Simulation summary

- ordered Sr0.25Ca0.75S [Pm-3m, #221]: HSEsol calculated direct band gap 3.24 eV, volumetric mass density 2.95 g cm⁻³, formation energy with respect to competing phases 24 meV/atom
- Cs4Sc5S10 [C2/m]: DFT (r2SCAN) volumetric mass density 3.51 g cm⁻³, formation energy with respect to competing phases 24 meV/atom, E_coh 4.69 eV atom⁻¹, N(E_F) 0.37 per eV per atom
- Bi2Si2O7 [P-3]: DFT (PBE) mean atomic volume 21.2 Å³ per atom
- LiBi(BO3)2 [R-3, #148]: DFT (r2SCAN) mean atomic volume 10.2 Å³ per atom
- Rb2NaCrI6 [P-3m1, #164]: DFT (r2SCAN) magnetic moment 0.00 μB/atom
- Ba3NiO4 [R-3c, #167]: DFT (PBE) site magnetic moment (max.) 1.22 Bohr magnetons, magnetization 0.16 T, energy of the lowest non-ferromagnetic order relative to the ferromagnetic state 1 meV per magnetic atom
- SiBrF3 [P21, #4]: r²SCAN+rVV10 volumetric mass density 2.93 g cm⁻³, formation energy with respect to competing phases 16 meV/atom, E_coh 4.55 eV atom⁻¹
- LuFe4Si2 [P42/mnm, #136]: DFT (r2SCAN) volumetric mass density 7.73 g cm⁻³, formation energy with respect to competing phases 43 meV/atom, E_coh 4.98 eV atom⁻¹, N(E_F) 0.48 per eV per atom
- NdFeO3 [Pnma, #62]: hybrid DFT (HSE06) (remark: 4f levels left out) calculated direct band gap 3.62 eV [measured: optical gap = 2.06 eV (orthorhombic)]
- Cs2HfO3 [C2/m]: r²SCAN+rVV10 volumetric mass density 7.34 g cm⁻³, formation energy with respect to competing phases 208 meV/atom, E_coh 5.35 eV atom⁻¹
- CsLa2Cl5 [I4/mcm]: HSE06+D3 magnetic moment 0.00 μB/atom
- HgSiF6 [R-3, #148]: r²SCAN+rVV10 volumetric mass density 5.93 g cm⁻³, formation energy with respect to competing phases -33 meV/atom, E_coh 4.14 eV atom⁻¹
- CaCu3Al4O12 [Im-3, #204]: DFT (r2SCAN) volumetric mass density 4.90 g cm⁻³, E_coh 5.31 eV atom⁻¹, N(E_F) 0.43 per eV per atom
- CuNiMnO4 [Imma]: r²SCAN+U volumetric mass density 5.68 g cm⁻³, formation energy with respect to competing phases 48 meV/atom, N(E_F) 0.26 per eV per atom
- LiMn3Pt2Sn3 [Imm2, #44]: DFT (r2SCAN) mean atomic volume 19.8 Å³ per atom
- Hg3ReO6 [P-1, #2]: r²SCAN+rVV10 K_0 25 GPa
- Pr5CuBi3 [P63/mcm, #193]: DFT (r2SCAN) volumetric mass density 8.56 g cm⁻³, formation energy with respect to competing phases 26 meV/atom, N(E_F) 0.86 per eV per atom
- NaLiBe2F6 [C2/c, #15]: DFT (PBE) mean atomic volume 10.5 Å³ per atom
- Tl2CrCl4 [Cmce, #64]: r²SCAN+rVV10 (remark: the magnetic order is undecided) site magnetic moment (max.) 3.43 Bohr magnetons, magnetization 0.25 T, energy of the lowest non-ferromagnetic order relative to the ferromagnetic state 0.0 meV per magnetic atom
- MnFe2S4 [Fd-3m, #227]: DFT (r2SCAN) volumetric mass density 3.82 g cm⁻³, E_coh 4.14 eV atom⁻¹, N(E_F) 0.10 per eV per atom
- Rb2PtTe [Cmcm, #63]: hybrid DFT (HSE06) calculated bandgap energy 2.11 eV
- CsNaCdTe2 [I-4m2, #119]: r²SCAN+rVV10 volumetric mass density 4.88 g cm⁻³, E_coh 2.65 eV atom⁻¹
- LiMnTe2 [Pc, #7]: DFT (r2SCAN) volumetric mass density 4.76 g cm⁻³, formation energy with respect to competing phases 181 meV/atom, E_coh 2.90 eV atom⁻¹, N(E_F) 0.26 per eV per atom
- CsLuBiF7 [Cmcm, #63]: DD-r²SCANH with spin-orbit coupling calculated bandgap energy 8.05 eV